r2SCAN predicts that Ta at the Σ3 (112)[1-10] symmetric tilt grain boundary in fcc Ir (substituting on the most open Ir site, one solute atom per 0.72 nm²) (remark: this method missed its lab check) has a segregation energy ΔE_seg from a bulk Ir substitutional site (negative if bound) of 0.23 eV.